Relaxed structures from a DFT study of SiF3 adsorbed on Si-terminated ZrSi2(021) (axes c < a < b)

They can include metastable forms and reference structures, such as a clean host or a free molecule. Learned potentials proposed many of the starting structures, and made any amorphous part.

A slab (F3Si37Zr18), relaxed in rev-vdW-DF2 with the first 30 atoms held:
58
Lattice="9.9472 0 0 -3.7619 9.2084 0 0 0 25" pbc="T T F"
Si 2.498 0.55 6
Si 4.559 3.619 6
Si 6.621 6.689 6
Si 7.399 1.712 6.352
Si -0.487 4.781 6.352
Si 1.575 7.851 6.352
Zr 9.669 0.187 7.045
Zr 1.783 3.256 7.045
Zr 3.845 6.326 7.045
Zr 4.782 1.242 7.301
Zr 6.844 4.311 7.301
Zr -1.041 7.381 7.301
Si -0.833 2.787 7.994
Si 1.229 5.856 7.994
Si 3.291 8.926 7.994
Si 2.007 0.879 8.345
Si 4.068 3.949 8.345
Si 6.13 7.018 8.345
Si 5.917 2.707 9.291
Si -1.969 5.777 9.291
Si 0.093 8.846 9.291
Si 8.756 0.8 9.642
Si 0.871 3.869 9.642
Si 2.932 6.939 9.642
Zr 3.141 2.345 10.335
Zr 5.202 5.414 10.335
Zr -2.683 8.484 10.335
Zr 6.14 0.33 10.591
Zr 8.202 3.4 10.591
Zr 0.316 6.469 10.591
Si 0.505 1.878 11.274
Si 2.567 4.958 11.298
Si 4.638 8.031 11.274
Si 5.429 3.035 11.635
Si -2.471 6.127 11.656
Si -0.422 9.179 11.656
Si 7.241 1.818 12.592
Si -0.635 4.893 12.579
Si 1.415 7.946 12.579
Si 2.24 2.909 13.02
Si 4.34 6.034 13.02
Si -3.553 9.068 13.003
Zr 4.579 1.358 13.605
Zr 6.66 4.456 13.605
Zr -1.255 7.525 13.647
Zr -0.387 2.485 13.868
Zr 1.656 5.569 13.89
Zr 3.739 8.627 13.868
Si 4.01 3.987 14.35
Si 1.818 0.978 14.549
Si 5.968 7.155 14.549
Si 7.019 1.966 14.93
Si -0.88 5.016 14.912
Si 1.209 8.125 14.912
F 2.013 5.334 16.419
Si 3.371 4.417 16.523
F 2.945 3.164 17.409
F 4.375 5.279 17.408

A slab (F3Si37Zr18), relaxed in rev-vdW-DF2 with the first 30 atoms held:
58
Lattice="9.9472 0 0 -3.7619 9.2084 0 0 0 25" pbc="T T F"
Si 2.498 0.55 6
Si 4.559 3.619 6
Si 6.621 6.689 6
Si 7.399 1.712 6.352
Si -0.487 4.781 6.352
Si 1.575 7.851 6.352
Zr 9.669 0.187 7.045
Zr 1.783 3.256 7.045
Zr 3.845 6.326 7.045
Zr 4.782 1.242 7.301
Zr 6.844 4.311 7.301
Zr -1.041 7.381 7.301
Si -0.833 2.787 7.994
Si 1.229 5.856 7.994
Si 3.291 8.926 7.994
Si 2.007 0.879 8.345
Si 4.068 3.949 8.345
Si 6.13 7.018 8.345
Si 5.917 2.707 9.291
Si -1.969 5.777 9.291
Si 0.093 8.846 9.291
Si 8.756 0.8 9.642
Si 0.871 3.869 9.642
Si 2.932 6.939 9.642
Zr 3.141 2.345 10.335
Zr 5.202 5.414 10.335
Zr -2.683 8.484 10.335
Zr 6.14 0.33 10.591
Zr 8.202 3.4 10.591
Zr 0.316 6.469 10.591
Si 0.505 1.888 11.298
Si 2.576 4.962 11.274
Si 4.629 8.017 11.274
Si -0.394 9.174 11.635
Si 5.415 3.058 11.656
Si -2.483 6.109 11.656
Si 7.251 1.824 12.579
Si -0.646 4.876 12.579
Si 1.418 7.956 12.592
Si 2.279 2.966 13.02
Si 4.333 5.999 13.002
Si -3.583 9.048 13.021
Zr 4.599 1.387 13.605
Zr 6.631 4.455 13.647
Zr -1.244 7.497 13.606
Zr -0.405 2.499 13.891
Zr 1.678 5.557 13.868
Zr 3.737 8.624 13.868
Si 1.95 0.919 14.349
Si 3.907 4.087 14.548
Si 5.942 7.117 14.549
Si 7.007 1.947 14.912
Si -0.852 5.056 14.912
Si 1.197 8.105 14.93
F -0.047 2.263 16.418
Si 1.32 1.358 16.522
F 0.909 0.107 17.418
F 2.321 2.235 17.396
